- a shorted capacitor of tetragonal (P4mm) PbZr0.5Ti0.5O3 (001) between Ni-ended NiAl(001) electrodes, 16 cation planes thick, ending in (Zr,Ti)O2 below and PbO above, ordered alloy, CsCl-type NiAl strained to fit the film, abrupt single-domain model, polarized toward the top interface, at the interface that the polarization points toward: r2SCAN+rVV10 (remark: not checked against measurements) areal density of contacts between oxygen in the film and nickel in the electrode 3.1 per nm², shortest O(film)–Ni(electrode) distance 2.17 Å, mean interfacial bond length between film O and electrode Ni 2.17 Å, areal density of contacts between lead in the film and nickel in the electrode 18.9 per nm², shortest Pb(film)–Ni(electrode) distance 2.46 Å, mean interfacial bond length between film Pb and electrode Ni 2.95 Å